Computed values

formula  symmetry  functional  volume per atom [A^3/atom]
PbCdTe2O6  No. 6  MACE-MPA-0 (machine-learned potential)  17